Crystal	Symmetry	System	Method	Remark	Result
NiGaO3	No. 2	-	Boltzmann equation in the hybrid HSE06	without scattering by spins	HSE06 Boltzmann-transport lattice thermal conductivity anisotropy (highest/lowest direction) at 300 K 1.47; smallest eigenvalue of κ_lat (HSE06, phonon BTE, T = 300 K) 10.70 W/mK; orientation-averaged phonon thermal conductivity at 300 K calculated with the HSE06 hybrid functional 13.61 W/mK
Fe3Co4	P4/mmm	-	r²SCAN	-	magnetic moment 2.32 μ_B/atom
Ca2Sc7Ni6Bi7Te2	No. 119	spin-restricted	r²SCAN	-	heat of formation -0.90 eV/atom
Mn3FeNi6	No. 12	-	r²SCAN	-	rigidity modulus 75 GPa; elastic modulus (E) 197 GPa
ordered Ga0.5Al0.5N	No. 31	-	r2SCAN+rVV10	-	bulk elastic modulus 206 GPa
Mg2TaN3	No. 36	-	r²SCAN	-	largest squared coupling factor of the longitudinal thickness mode 15.6 %; maximum longitudinal piezoelectric coefficient d33 24.9 pC/N; e33,max 1.57 C m⁻²; maximum e31,f 1.76 C m⁻²; highest longitudinal piezoelectric g constant 176.0 mV m/N; maximum energy harvesting figure of merit e31,f²/ε 27.9 GPa
Na2Si2O5	P21	-	r²SCAN	-	static dielectric constant κ 5.0
Mg5Mo4Re2O24	No. 2	-	r²SCAN	without LO-TO splitting	top zone-centre optical mode 1047 cm-1